Relaxed structures from a DFT study of interstitial O near the interface of SiO2 on 4H-SiC(11-20)

They can include metastable forms and reference structures, such as a clean host or a free molecule. Learned potentials proposed many of the starting structures, and made any amorphous part.

A periodic cell (C160H8O115Si212), relaxed in HSE06:
495
Lattice="10.6618 10.0772 0 -10.6618 10.0772 0 0.455 0.5969 26.1351" pbc="T T T"
Si -0.499 15.67 0.162
C 8.104 12.218 0.545
C -4.247 9.508 0.637
C 6.441 9.525 0.62
Si 2.802 10.234 0.637
Si -7.819 10.275 0.635
C -2.555 12.144 0.583
C -7.82 12.186 0.597
C 2.833 12.161 0.6
C -0.548 17.439 0.637
Si 4.609 5.2 0.721
C -6.107 7.082 0.662
C 4.572 7.09 0.667
Si -4.314 7.618 0.685
Si 6.37 7.62 0.696
C -9.541 9.601 0.742
Si 8.127 10.32 0.725
C 1.009 14.66 0.664
Si 4.575 15.27 0.728
Si 1.035 2.66 0.787
C 0.943 4.548 0.803
C -4.325 4.606 0.839
Si -0.734 5.355 0.812
C -0.603 7.219 0.762
C 1.082 9.51 0.759
Si -2.548 10.257 0.755
Si 1.024 12.73 0.757
Si -4.317 12.828 0.787
Si 6.332 12.815 0.788
C -4.293 14.698 0.835
Si 1.187 7.668 0.905
Si 1.216 17.843 0.879
O -1.676 14.961 1.047
Si 0.137 0.195 2.225
Si -1.639 2.74 2.15
C 3.695 4.565 2.249
C -3.386 7.106 2.24
C -6.975 9.629 2.207
C 3.682 9.62 2.203
C 9.028 9.655 2.22
Si -5.203 10.23 2.18
Si 0.133 10.244 2.231
Si 5.457 10.229 2.163
Si -1.686 12.69 2.22
Si -6.954 12.762 2.199
Si 3.697 12.751 2.193
C 3.67 14.639 2.238
Si -1.598 17.834 2.184
C 0.122 2.073 2.273
C -1.633 4.626 2.289
Si -3.41 5.226 2.328
Si 1.922 5.17 2.304
C 7.285 7.086 2.256
Si -6.933 7.724 2.252
Si 3.732 7.715 2.257
Si -1.606 7.764 2.256
C -1.642 9.647 2.264
C -5.193 12.119 2.274
C 0.118 12.138 2.258
C 5.461 12.119 2.269
Si 1.894 15.269 2.256
C 1.995 7.037 2.389
C -1.816 14.546 2.4
Si -3.533 15.278 2.404
C 1.984 17.139 2.355
C -4.312 9.602 3.743
C 6.362 9.616 3.727
C -7.867 12.142 3.747
C 2.791 12.139 3.742
C 8.135 12.163 3.724
C -0.741 17.182 3.744
Si 1.014 2.686 3.805
C -4.318 4.57 3.822
C 1.02 4.566 3.831
Si -0.747 5.213 3.822
Si 4.54 5.2 3.815
C -6.052 7.096 3.776
C -0.739 7.111 3.8
C 4.617 7.1 3.787
Si -4.285 7.723 3.777
Si 1.042 7.72 3.835
Si 6.388 7.732 3.78
C -9.632 9.615 3.761
C 1.032 9.61 3.771
Si -2.543 10.235 3.799
Si 2.805 10.246 3.753
Si -7.858 10.25 3.754
Si 8.135 10.267 3.753
C -2.556 12.107 3.786
Si -4.331 12.742 3.815
Si 1.01 12.759 3.789
Si 6.352 12.757 3.789
C 1.006 14.644 3.785
Si -0.764 15.286 3.789
Si 4.57 15.276 3.78
Si 1.038 17.803 3.813
C -4.385 14.63 3.891
Si 0.134 0.167 5.306
C 0.127 2.057 5.331
Si -1.646 2.69 5.295
C -1.645 4.577 5.339
C 3.662 4.571 5.343
Si -3.422 5.203 5.343
C -3.407 7.098 5.318
C 7.256 7.099 5.32
Si -6.965 7.721 5.307
Si -1.633 7.722 5.332
Si 3.702 7.725 5.315
C -6.979 9.609 5.297
C -1.643 9.607 5.323
C 3.691 9.614 5.295
C 9.017 9.618 5.292
Si -5.205 10.235 5.299
Si 0.134 10.241 5.313
Si 5.466 10.243 5.285
C -5.215 12.124 5.339
C 0.125 12.134 5.324
C 5.461 12.135 5.318
Si -6.988 12.759 5.306
Si -1.652 12.755 5.311
Si 3.682 12.759 5.293
C -1.656 14.647 5.319
C 3.68 14.649 5.312
Si 1.906 15.28 5.321
C 1.919 17.175 5.337
Si -1.637 17.803 5.296
Si 1.901 5.204 5.357
C 1.925 7.099 5.359
Si -3.435 15.28 5.358
C -6.078 7.097 6.839
C 4.588 7.098 6.846
Si -4.303 7.722 6.848
Si 6.361 7.725 6.848
C -9.644 9.612 6.847
C -4.312 9.609 6.839
C 6.352 9.613 6.83
Si -7.868 10.241 6.839
Si 2.799 10.243 6.838
Si 8.128 10.244 6.834
C -7.875 12.134 6.842
C 2.793 12.137 6.832
C 8.124 12.138 6.836
C -0.748 17.178 6.837
Si 1.012 2.683 6.869
C -4.313 4.572 6.868
C 1.014 4.571 6.883
Si -0.756 5.204 6.871
Si 4.573 5.203 6.865
C -0.745 7.098 6.864
Si 1.03 7.726 6.876
C 1.022 9.615 6.853
Si -2.536 10.242 6.852
C -2.54 12.137 6.852
Si -4.319 12.757 6.868
Si 1.016 12.76 6.859
Si 6.347 12.76 6.855
C -4.315 14.647 6.885
C 1.018 14.649 6.856
Si -0.756 15.281 6.851
Si 4.574 15.28 6.85
Si 1.027 17.8 6.861
C 0.121 2.061 8.407
Si -1.653 2.685 8.384
C -1.646 4.573 8.396
C 3.686 4.571 8.398
Si -3.419 5.205 8.398
Si 1.912 5.205 8.41
C -3.411 7.099 8.382
C 1.921 7.101 8.403
C 7.252 7.1 8.381
Si -6.968 7.721 8.372
Si -1.637 7.725 8.392
Si 3.696 7.722 8.378
C -6.98 9.609 8.376
C -1.648 9.614 8.386
C 3.685 9.611 8.375
C 9.013 9.614 8.373
Si -5.205 10.241 8.38
Si 0.128 10.247 8.391
Si 5.46 10.243 8.374
C -5.208 12.135 8.401
C 0.124 12.141 8.402
C 5.456 12.137 8.391
Si -6.985 12.759 8.38
Si -1.651 12.764 8.389
Si 3.679 12.76 8.372
C 3.686 14.648 8.385
C -1.642 14.653 8.386
Si -3.418 15.283 8.404
Si 1.912 15.281 8.393
C 1.918 17.177 8.39
Si -1.637 17.802 8.377
Si 0.126 20.323 8.386
C -4.305 4.573 9.932
C 1.026 4.574 9.946
Si -0.748 5.206 9.923
Si 4.583 5.202 9.93
C -6.071 7.095 9.894
C -0.738 7.101 9.921
C 4.593 7.095 9.9
Si -4.297 7.725 9.913
Si 1.032 7.728 9.933
Si 6.367 7.726 9.912
C -9.651 9.619 9.925
C -4.317 9.614 9.917
C 1.013 9.62 9.93
C 6.345 9.615 9.913
Si -7.874 10.24 9.914
Si -2.541 10.245 9.919
Si 2.79 10.241 9.914
Si 8.121 10.244 9.911
C -7.879 12.132 9.905
C -2.545 12.14 9.925
C 2.785 12.133 9.899
C 8.116 12.139 9.921
Si -4.321 12.762 9.94
Si 1.012 12.764 9.946
Si 6.341 12.762 9.934
C -4.303 14.651 9.938
C 1.028 14.652 9.933
Si -0.746 15.284 9.915
Si 4.582 15.279 9.921
C -0.739 17.179 9.909
Si 1.032 17.804 9.923
Si 1.01 2.687 9.95
C -3.381 7.103 11.438
C 7.282 7.104 11.437
Si -6.958 7.711 11.422
Si 3.705 7.711 11.427
C -6.985 9.601 11.45
C 9.006 9.621 11.444
Si 5.441 10.25 11.448
Si -6.996 12.756 11.433
Si 3.666 12.756 11.429
C -1.628 14.656 11.447
C 1.93 17.18 11.45
Si -1.611 17.811 11.448
C 0.108 2.079 11.508
Si -1.662 2.689 11.458
C -1.63 4.577 11.453
C 3.695 4.561 11.462
Si -3.407 5.206 11.461
Si 1.929 5.209 11.477
C 1.931 7.103 11.459
Si -1.611 7.734 11.456
C -1.656 9.621 11.451
C 3.678 9.602 11.45
Si -5.222 10.25 11.451
Si 0.119 10.258 11.47
C -5.22 12.142 11.48
C 5.442 12.142 11.475
C 0.109 12.157 11.506
Si -1.661 12.768 11.459
C 3.694 14.638 11.454
Si -3.405 15.284 11.463
Si 1.929 15.286 11.468
Si 0.118 20.334 11.467
C -6.011 7.035 12.889
C 4.652 7.035 12.895
Si -4.278 7.74 12.947
Si 6.384 7.74 12.947
C -7.93 12.111 12.91
C 2.732 12.111 12.905
C -4.285 4.57 13.012
C 1.08 4.622 13.047
Si -0.712 5.231 12.964
Si 4.598 5.158 13.004
C -0.706 7.113 12.997
Si 1.075 7.745 13.009
C -4.359 9.63 12.98
C 0.998 9.621 13.002
C 6.304 9.63 12.979
Si -7.898 10.232 12.982
Si -2.58 10.228 12.981
Si 2.765 10.232 12.983
Si 8.082 10.227 12.976
C -2.58 12.125 12.989
C 8.081 12.124 12.988
Si -4.334 12.764 13.033
Si 6.327 12.764 13.03
C -4.284 14.647 13.015
C 1.081 14.699 13.038
Si 4.597 15.235 12.996
Si -0.711 15.309 12.958
C -0.706 17.191 12.989
Si 1.075 17.821 13
C 0.998 19.697 12.999
Si 1.014 2.723 13.057
Si 1.015 12.801 13.055
Si -1.686 2.732 14.433
Si -6.802 7.684 14.386
Si 3.861 7.686 14.392
Si -7.094 12.674 14.43
Si 3.568 12.674 14.426
Si -1.685 12.811 14.433
C -1.627 4.613 14.469
Si -3.378 5.304 14.487
C -3.401 7.164 14.494
C 2.078 7.211 14.529
C 7.263 7.163 14.492
Si -1.642 7.704 14.517
C -6.949 9.526 14.476
C 3.715 9.527 14.479
C -1.675 9.56 14.459
C 8.987 9.558 14.454
Si 0.034 10.221 14.501
Si 10.696 10.218 14.5
C -1.625 14.691 14.465
Si -3.376 15.381 14.488
C 2.078 17.286 14.518
Si -1.639 17.78 14.512
C 0.059 2.04 14.583
C 3.725 4.499 14.587
Si 1.993 5.33 14.593
Si -5.22 10.224 14.568
Si 5.444 10.225 14.568
C -5.307 12.121 14.559
C 0.059 12.119 14.584
C 5.355 12.122 14.558
C 3.724 14.577 14.578
Si 1.993 15.406 14.583
H -2.167 9.936 15.363
H 8.494 9.933 15.358
H -7.785 12.161 15.629
H 2.874 12.164 15.624
O -5.902 7.272 15.721
O 4.763 7.273 15.725
O -4.232 5.013 15.847
O 0.96 5.068 15.818
O -0.964 6.928 15.84
O -7.606 9.48 15.783
O -4.464 9.472 15.82
O 3.058 9.485 15.786
O 6.202 9.471 15.819
O -4.228 15.087 15.848
O 0.962 15.14 15.809
O -0.958 17.003 15.833
O 0.561 19.54 15.847
Si -0.646 5.322 15.9
O 0.561 9.47 15.85
O -5.186 12.769 15.855
O 5.472 12.774 15.852
Si -0.643 15.397 15.896
Si 1.784 18.485 15.946
O 0.337 2.444 15.966
Si -4.369 7.828 15.964
Si 6.298 7.827 15.963
Si 1.785 8.417 15.955
O -2.205 12.425 15.956
O 8.459 12.422 15.957
O 0.335 12.518 15.971
Si -5.668 14.356 15.984
Si 4.988 14.362 15.977
Si -0.969 2.82 16.926
Si -0.973 12.896 16.928
O -1.06 4.437 17.203
O -1.055 14.514 17.201
O 1.67 17.688 17.334
O 4.381 4.598 17.429
O -3.732 7.509 17.425
O 6.943 7.5 17.418
O 1.663 7.639 17.354
O 4.362 14.689 17.415
O -0.951 2.094 18.329
O -0.971 12.169 18.333
Si -3.51 8.137 18.915
Si 7.173 8.134 18.905
O 8.603 8.907 18.943
Si 1.729 17.883 18.933
Si 1.715 7.831 18.954
O -2.069 8.884 18.984
Si -6.101 14.373 18.997
Si 4.551 14.378 18.979
O 5.854 9.044 19.144
O -4.815 9.071 19.149
O -7.36 8.062 19.208
O 3.287 8.08 19.238
O 0.607 8.949 19.345
O -6.602 12.891 19.306
O 3.977 12.927 19.292
O 0.624 19.005 19.312
O 6.113 14.404 19.357
O -4.551 14.471 19.412
O -6.963 10.449 19.643
O 3.76 10.471 19.61
O 1.384 6.518 19.848
O 1.405 16.571 19.834
Si -1.324 2.14 19.895
O 3.699 5.324 19.863
Si -6.264 9.041 19.857
Si 4.411 9.046 19.86
Si -1.344 12.228 19.899
O 3.754 15.437 19.873
Si -0.844 9.239 20.005
Si -0.827 19.311 19.964
O -3.479 7.091 20.137
O 7.237 7.102 20.137
O -2.884 12.603 20.132
O 7.787 12.558 20.123
Si 3.314 11.841 20.25
O 1.746 2.056 20.267
Si -7.333 11.85 20.266
O 1.721 12.062 20.255
O 9.706 10.762 20.433
O -1.006 10.77 20.452
Si 6.885 13.782 20.636
O -0.479 3.225 20.732
O -0.472 13.303 20.724
Si -3.771 13.828 20.676
Si 2.455 5.742 20.793
Si 2.475 15.799 20.784
Si 1.002 3.024 21.322
O -2.926 4.881 21.321
Si 1.009 13.066 21.299
O -0.936 18.511 21.348
O 1.726 4.458 21.426
O -0.93 8.451 21.404
O -6.073 8.658 21.412
O 4.593 8.687 21.422
O 1.774 14.483 21.382
O -2.905 14.989 21.369
Si -3.485 6.365 21.581
Si -3.45 16.486 21.599
O 5.837 13.305 21.744
O -6.908 11.889 21.818
O 3.733 11.881 21.806
O -4.807 13.335 21.79
O 3.045 6.638 22.009
O 3.028 16.695 22.021
O -4.997 6.38 22.168
O 5.688 6.418 22.158
Si -6.248 7.382 22.385
Si 4.425 7.403 22.388
O -2.539 7.014 22.716
Si -5.634 12.309 22.695
Si 5.023 12.286 22.67
O -2.522 17.159 22.732
O 1.026 2.348 22.802
Si -1.667 8.364 22.829
O 1.027 12.377 22.773
Si -1.632 18.503 22.798
O -4.751 11.017 23.03
O 5.904 10.999 23.009
O 8.014 9.631 23.127
O -2.675 9.573 23.165
O -6.244 7.914 23.908
O 4.407 7.91 23.916
Si 7.202 10.759 23.942
O -0.425 18.581 23.881
O -0.529 8.279 23.983
Si -3.465 10.731 23.962
O -2.569 12.08 23.983
O 8.05 12.142 23.957
O 4.576 12.983 24.045
O -0.625 3.788 24.058
O -6.116 13.008 24.055
O -0.581 13.775 24.137
Si 0.864 3.175 24.18
Si 0.903 13.159 24.175
O 2.26 14.057 24.338
O 2.234 4.052 24.365
O -3.066 4.582 24.463
O -2.927 14.612 24.635
Si -2.016 3.326 24.771
Si -1.966 13.303 24.839
O -1.032 16.157 25.021
Si 3.651 3.697 25.139
Si 3.672 13.727 25.133
Si -0.282 19.231 25.343
Si -6.67 8.384 25.38
Si 3.976 8.357 25.394
Si -0.354 8.965 25.428
O -4.17 10.459 25.42
O 6.501 10.451 25.399
O 4.328 5.119 25.547
Si -2.885 5.799 25.539
O -3.202 7.417 25.493
O -6.75 10.018 25.505
O 3.876 9.995 25.501
O -9.611 10.096 25.516
O 9.191 10.234 25.51
O 4.34 15.163 25.538
O 7.555 7.436 25.561
O 0.974 9.936 25.552
O -1.507 10.093 25.568
O 0.824 12.476 25.645
Si -2.622 15.921 25.598
O 0.756 2.513 25.656
O -1.278 5.645 25.714
O 2.492 7.745 25.727
O 2.489 17.884 25.692
H -4.636 12.965 25.766
H 6.02 12.971 25.757
H 1.921 5.545 26.067
H 2.208 15.542 26.054

A periodic cell (C160H8O115Si212, charge -1, net moment 1 μB), relaxed in HSE06:
495
Lattice="10.6618 10.0772 0 -10.6618 10.0772 0 0.455 0.5969 26.1351" pbc="T T T"
O -1.879 14.986 0.009
H 1.78 14.896 0.06
C -0.552 17.279 0.523
C 6.431 9.501 0.595
Si -7.85 10.236 0.643
Si 2.795 10.246 0.637
C 2.836 12.149 0.609
C -7.84 12.16 0.607
C -2.631 12.151 0.574
C 8.115 12.187 0.552
C -6.098 7.072 0.688
C 4.538 7.076 0.675
C -0.616 7.236 0.75
Si -4.311 7.599 0.715
Si 6.341 7.597 0.67
C -9.568 9.529 0.736
C -4.274 9.482 0.665
Si -2.587 10.274 0.743
Si 8.132 10.277 0.706
Si 1.02 2.642 0.788
C 0.932 4.537 0.806
Si 4.527 5.19 0.773
Si -0.737 5.363 0.811
C 1.071 9.531 0.766
Si -4.382 12.775 0.839
Si 1.038 12.783 0.766
Si 6.346 12.8 0.809
C 1.043 14.653 0.84
Si 4.604 15.26 0.776
C -4.296 4.591 0.878
Si 1.167 7.687 0.907
C -4.415 14.639 0.914
Si 1.2 17.754 0.854
Si -1.634 2.72 2.148
Si -1.663 12.744 2.141
Si -1.58 17.744 2.117
Si 0.129 0.154 2.215
C 7.28 7.067 2.213
C -6.994 9.611 2.218
C 3.675 9.611 2.205
C 9.033 9.593 2.194
C -1.656 9.654 2.249
Si -5.226 10.207 2.201
Si 5.453 10.214 2.154
Si 0.123 10.258 2.234
Si -6.983 12.739 2.219
Si 3.695 12.739 2.199
C 0.12 2.043 2.275
C 3.651 4.545 2.286
C -1.619 4.613 2.295
Si 1.895 5.163 2.318
C -3.377 7.091 2.262
Si -6.941 7.711 2.264
Si 3.716 7.713 2.262
Si -1.611 7.771 2.253
C -5.234 12.089 2.321
C 0.12 12.133 2.253
C 5.463 12.101 2.281
C 3.694 14.628 2.282
Si 1.917 15.262 2.33
Si -3.391 5.212 2.352
C 1.978 7.035 2.385
Si -3.459 15.264 2.354
C 1.984 17.131 2.369
C -1.772 14.544 2.494
C 6.365 9.595 3.714
Si 8.142 10.231 3.731
C 8.141 12.136 3.719
C -0.737 17.166 3.732
Si 1.005 2.67 3.808
C -4.302 4.554 3.844
C 1.009 4.553 3.843
Si -0.749 5.206 3.827
Si 4.558 5.189 3.811
C -6.048 7.087 3.79
C -0.742 7.107 3.8
C 4.617 7.088 3.78
Si -4.281 7.716 3.788
Si 1.036 7.719 3.835
Si 6.394 7.711 3.755
C -9.639 9.602 3.766
C -4.311 9.595 3.753
C 1.026 9.606 3.774
Si -7.869 10.235 3.762
Si -2.543 10.25 3.782
Si 2.801 10.24 3.752
C -7.883 12.126 3.766
C -2.545 12.128 3.755
C 2.791 12.129 3.753
Si -4.322 12.74 3.818
Si 6.357 12.739 3.793
Si 1.007 12.751 3.79
C 1.024 14.632 3.845
Si -0.735 15.272 3.814
Si 4.587 15.263 3.804
Si 1.037 17.791 3.814
C -4.349 14.63 3.867
Si 0.131 0.156 5.304
C 0.123 2.046 5.337
Si -1.646 2.675 5.292
C -1.643 4.565 5.345
C 3.675 4.563 5.343
C -3.404 7.09 5.329
C 7.26 7.089 5.306
Si -6.962 7.713 5.314
Si -1.635 7.722 5.328
Si 3.706 7.715 5.309
C -6.977 9.601 5.303
C -1.646 9.608 5.316
C 3.692 9.603 5.293
C 9.017 9.604 5.286
Si -5.203 10.231 5.301
Si 0.132 10.239 5.312
Si 5.47 10.229 5.275
C -5.21 12.121 5.346
C 0.125 12.128 5.329
C 5.465 12.121 5.322
Si 3.685 12.75 5.296
Si -6.984 12.75 5.309
Si -1.649 12.758 5.298
C 3.692 14.64 5.336
C 1.923 17.167 5.346
Si -1.631 17.79 5.28
Si -3.415 5.194 5.355
Si 1.909 5.195 5.355
C 1.927 7.091 5.356
C -1.643 14.647 5.353
Si -3.42 15.27 5.352
Si 1.916 15.27 5.352
C -6.074 7.09 6.848
C 4.592 7.091 6.843
Si 6.366 7.716 6.836
C -9.643 9.606 6.848
C -4.31 9.604 6.843
C 6.355 9.603 6.825
Si -7.866 10.235 6.839
Si -2.535 10.24 6.846
Si 2.801 10.236 6.834
Si 8.129 10.234 6.826
C -7.873 12.128 6.846
C -2.538 12.133 6.847
C 2.795 12.129 6.837
C 8.125 12.129 6.836
C -0.744 17.173 6.835
Si 1.014 2.676 6.868
C -4.307 4.563 6.88
C 1.02 4.564 6.884
Si -0.751 5.197 6.869
Si 4.58 5.196 6.863
C -0.742 7.093 6.861
Si -4.3 7.717 6.852
Si 1.033 7.719 6.872
C 1.023 9.608 6.852
Si -4.314 12.754 6.868
Si 1.018 12.754 6.861
Si 6.349 12.75 6.856
C -4.309 14.643 6.883
C 1.026 14.642 6.883
Si -0.748 15.277 6.867
Si 4.582 15.272 6.862
Si 1.031 17.795 6.862
C 0.124 2.056 8.407
Si -1.65 2.679 8.38
C -1.641 4.567 8.397
C 3.69 4.566 8.398
Si -3.414 5.199 8.401
Si 1.917 5.199 8.408
C -3.407 7.093 8.386
C 1.925 7.095 8.401
C 7.256 7.095 8.375
Si -6.965 7.716 8.375
Si -1.634 7.721 8.388
Si 3.7 7.716 8.372
C -6.977 9.605 8.377
C -1.645 9.61 8.383
C 3.688 9.604 8.373
C 9.015 9.609 8.369
Si -5.202 10.237 8.38
Si 0.13 10.242 8.387
Si 5.463 10.236 8.367
C -5.206 12.131 8.403
C 0.126 12.134 8.404
C 5.459 12.13 8.392
Si -6.982 12.754 8.379
Si -1.648 12.76 8.384
Si 3.682 12.753 8.372
C -1.638 14.648 8.398
C 3.692 14.642 8.396
Si -3.413 15.277 8.4
Si 1.919 15.276 8.406
C 1.922 17.172 8.396
Si -1.633 17.797 8.371
Si 0.128 20.317 8.383
Si 1.013 2.683 9.947
C -4.3 4.568 9.936
C 1.03 4.57 9.944
Si -0.743 5.201 9.921
Si 4.587 5.197 9.925
C -6.066 7.09 9.898
C -0.734 7.096 9.919
C 4.597 7.091 9.895
Si -4.293 7.721 9.913
Si 1.036 7.723 9.928
Si 6.371 7.72 9.905
C -9.648 9.615 9.923
C -4.314 9.61 9.917
C 1.016 9.615 9.926
C 6.348 9.61 9.908
Si -7.871 10.236 9.911
Si -2.538 10.241 9.914
Si 2.793 10.236 9.909
Si 8.123 10.239 9.905
C -7.876 12.128 9.904
C -2.543 12.136 9.922
C 2.787 12.128 9.899
C 8.119 12.134 9.918
Si -4.318 12.758 9.939
Si 1.014 12.76 9.943
Si 6.344 12.756 9.931
C -4.3 14.647 9.937
C 1.032 14.648 9.944
Si -0.742 15.28 9.919
Si 4.587 15.274 9.925
C -0.735 17.175 9.909
Si 1.035 17.801 9.924
C -3.377 7.099 11.438
C 7.285 7.1 11.434
Si -6.954 7.708 11.422
Si 3.708 7.708 11.42
C -6.981 9.598 11.445
C -1.652 9.617 11.446
C 3.68 9.598 11.445
C 9.008 9.618 11.44
Si -5.218 10.248 11.448
Si 5.443 10.246 11.44
Si -6.993 12.753 11.43
Si 3.669 12.752 11.425
Si -1.607 17.808 11.446
C 0.11 2.075 11.504
Si -1.66 2.685 11.453
C -1.627 4.573 11.451
C 3.698 4.558 11.458
Si -3.403 5.202 11.462
Si 1.932 5.206 11.473
C 1.934 7.099 11.456
Si -1.608 7.73 11.452
Si 0.122 10.254 11.463
C -5.218 12.139 11.48
C 5.444 12.137 11.471
C 0.111 12.153 11.501
Si -1.659 12.765 11.454
C 3.699 14.634 11.457
C -1.625 14.653 11.451
Si -3.401 15.281 11.46
Si 1.934 15.283 11.472
C 1.934 17.177 11.452
Si 0.121 20.331 11.46
C -6.006 7.032 12.891
C 4.652 7.033 12.889
Si -4.274 7.737 12.945
Si 6.386 7.737 12.941
C -7.927 12.111 12.906
C 2.734 12.108 12.9
Si 1.017 2.722 13.05
C -4.282 4.565 13.013
C 1.082 4.62 13.043
Si -0.71 5.228 12.961
Si 4.6 5.157 12.996
C -0.704 7.11 12.993
Si 1.076 7.741 13.005
C -4.354 9.628 12.978
C 1 9.616 12.994
C 6.305 9.626 12.971
Si -7.893 10.232 12.974
Si -2.576 10.225 12.975
Si 2.765 10.229 12.976
Si 8.082 10.223 12.969
C -2.579 12.122 12.982
C 8.083 12.12 12.983
Si -4.332 12.764 13.032
Si 1.018 12.8 13.045
Si 6.329 12.759 13.023
C -4.281 14.646 13.011
C 1.085 14.698 13.043
Si 4.6 15.231 12.998
Si -0.706 15.308 12.959
C -0.702 17.19 12.99
Si 1.079 17.82 12.999
C 1.003 19.696 12.992
Si -1.685 2.731 14.427
Si -6.793 7.687 14.387
Si 3.857 7.683 14.382
C 8.987 9.557 14.447
Si -7.092 12.675 14.427
Si 3.569 12.67 14.419
Si -1.681 12.811 14.42
C -1.626 4.61 14.467
Si -3.377 5.3 14.489
C -3.396 7.16 14.49
C 2.076 7.21 14.529
C 7.263 7.163 14.49
Si -1.637 7.7 14.513
C -6.939 9.53 14.464
C 3.712 9.524 14.472
C -1.672 9.556 14.453
Si 0.036 10.22 14.489
Si 10.694 10.223 14.483
C 5.356 12.115 14.545
C -1.621 14.691 14.463
Si -3.371 15.381 14.482
C 2.085 17.291 14.521
Si -1.639 17.779 14.511
C 0.06 2.041 14.57
C 3.727 4.5 14.576
Si 1.995 5.329 14.588
Si -5.211 10.226 14.565
Si 5.443 10.22 14.556
C -5.304 12.125 14.562
C 0.063 12.118 14.564
C 3.727 14.572 14.577
Si 1.998 15.408 14.589
H -2.161 9.934 15.358
H 8.497 9.936 15.351
H -7.786 12.169 15.626
H 2.882 12.158 15.62
O -5.894 7.279 15.725
O 4.757 7.269 15.713
O -4.234 5.008 15.849
O 0.964 5.063 15.814
O -0.958 6.922 15.835
O -7.601 9.502 15.765
O -4.455 9.472 15.816
O 0.566 9.478 15.84
O 3.062 9.481 15.782
O 6.198 9.471 15.808
O 5.487 12.761 15.839
O -4.222 15.085 15.841
O 0.965 15.152 15.815
O -0.963 17.002 15.835
O 0.562 19.557 15.831
Si -0.642 5.316 15.899
O -2.196 12.416 15.939
O 0.347 12.526 15.941
O -5.194 12.777 15.859
Si -0.642 15.395 15.899
Si 1.792 18.511 15.932
O 0.344 2.439 15.953
Si -4.356 7.828 15.961
Si 6.288 7.827 15.957
Si 1.784 8.418 15.957
O 8.467 12.415 15.951
Si 4.992 14.343 15.976
Si -5.669 14.369 15.974
Si -0.958 2.808 16.918
Si -0.958 12.883 16.908
O -1.051 4.425 17.199
O -1.053 14.499 17.194
O 1.682 17.762 17.341
O 4.367 4.661 17.398
O -3.686 7.499 17.404
O 6.898 7.506 17.424
O 1.639 7.656 17.362
O 4.344 14.637 17.402
O -0.931 2.072 18.317
O -0.933 12.121 18.289
Si -3.486 8.135 18.898
Si 7.103 8.158 18.908
O 8.512 8.96 18.938
Si 1.675 18.124 18.913
Si 4.484 4.407 18.98
Si 1.667 7.91 18.959
O -2.089 8.955 18.975
Si 4.494 14.504 18.998
O -4.813 9.024 19.096
O 5.793 9.072 19.144
O 3.202 8.289 19.233
O -7.473 8.486 19.206
O 0.503 19.198 19.201
O 0.548 9.013 19.329
O -6.922 13.123 19.314
O -4.638 14.413 19.41
O 6.051 14.488 19.39
O 3.825 13.149 19.486
O 3.858 10.654 19.713
O 3.77 15.759 19.692
O 3.736 5.555 19.809
O -6.552 10.726 19.769
Si -1.323 12.283 19.849
Si -1.361 2.185 19.869
O 1.367 6.597 19.866
Si -6.202 9.184 19.882
Si 4.371 9.162 19.896
O 1.393 16.854 19.856
Si -0.918 19.388 19.944
Si -0.884 9.318 20.015
O -2.878 12.636 20.015
O 7.758 12.651 20.018
O -3.415 7.101 20.126
O 7.182 7.113 20.125
O 1.691 1.898 20.314
Si -7.357 11.965 20.317
Si 3.265 11.958 20.397
O 1.664 12.07 20.422
O -1.023 10.845 20.475
O 9.562 10.812 20.477
O -0.486 13.435 20.578
Si -3.793 13.792 20.641
Si 6.851 13.825 20.627
O -0.477 3.254 20.685
Si 2.5 16.001 20.672
Si 2.451 5.786 20.765
O 1.811 14.629 21.035
Si 0.993 2.999 21.286
O 1.785 4.412 21.277
O -2.925 4.89 21.325
Si 0.968 13.283 21.266
O -2.966 14.982 21.326
O -0.945 18.536 21.303
O -0.981 8.524 21.406
O -6.033 8.693 21.403
O 4.536 8.703 21.433
Si -3.459 6.383 21.575
Si -3.49 16.477 21.579
O 5.849 13.293 21.743
O -4.747 13.205 21.776
O 3.698 11.957 21.946
O -7.023 12.11 21.886
O 3.007 6.627 22.036
O 3.055 16.765 21.988
O -4.977 6.41 22.14
O 5.656 6.434 22.158
Si -6.218 7.418 22.379
Si 4.388 7.411 22.392
O -2.518 7.021 22.718
Si -5.672 12.313 22.726
Si 5.051 12.304 22.725
O -2.517 17.131 22.686
O 0.978 2.38 22.785
Si -1.707 8.409 22.836
O 0.979 13.007 22.811
Si -1.641 18.482 22.753
O 5.928 10.984 22.969
O 8.017 9.609 23.108
O -4.961 10.914 23.064
O -2.777 9.569 23.167
O -6.201 7.926 23.91
O 4.384 7.906 23.924
Si 7.207 10.74 23.922
O -0.461 18.488 23.863
O -0.551 8.346 23.973
Si -3.64 10.671 23.976
O -2.889 12.081 24.031
O 8.065 12.119 23.96
O -0.909 13.706 23.978
O -0.638 3.794 24.082
O 4.747 12.967 24.144
O -6.063 13.064 24.087
Si 0.846 3.172 24.182
Si 0.751 13.896 24.204
O 2.447 14.122 24.34
O 2.231 4.028 24.358
O -3.074 4.567 24.487
O 0.529 15.593 24.513
O -3.177 14.644 24.559
Si -2.026 3.309 24.785
Si -2.175 13.313 24.793
Si 3.738 13.724 25.148
Si 3.638 3.689 25.156
Si -0.29 19.155 25.319
Si -6.652 8.361 25.388
Si 3.95 8.358 25.398
Si -0.374 9.021 25.425
O -4.267 10.331 25.449
O 6.497 10.431 25.375
O -3.208 7.403 25.515
O 7.448 7.356 25.504
O -6.786 9.994 25.508
O 3.872 9.991 25.51
O 9.18 10.161 25.495
O 1.027 20.123 25.506
O 4.267 5.127 25.585
Si -2.888 5.786 25.561
O 0.924 10.029 25.574
O -1.562 10.11 25.554
O 0.679 12.939 25.592
O 4.445 15.141 25.59
O 0.753 2.489 25.65
O -1.278 5.647 25.716
O 2.454 7.768 25.716
Si -2.945 15.813 25.654
O 2.523 17.837 25.69
H -4.71 12.919 25.825
H 6.055 12.946 25.779
Si 0.118 16.082 25.999
H 1.921 5.535 26.077
